compound & system & functional & remark & adsorption energy before reaction (negative if bound) [eV] & reaction energy relative to the separated reactants [eV] & product energy relative to the isolated reactants, at the most favourable site found [eV] \\
\hline
non-crystalline SiO$_{2}$ with 4.1 F atoms per square nanometre & etch step (*O)3SiF + Cl(g) → (*O)2SiClF + *O• (Cl• breaking the Si-O back bond, from the Si side), initial Si site coordination: 1 F at 1.56 Å + 3 O at 1.61/1.62/1.63 Å, A$_{cell}$ = 1.45 nm² & HSE06-D3(BJ)//r2SCAN+rVV10 & not checked against measurements; one patch of a glass that a learned potential made; one site of one small amorphous model; the surface is metastable, as it has a lower form; without the halogen atom's spin-orbit coupling & -0.25 & 1.20 & 0.17 \\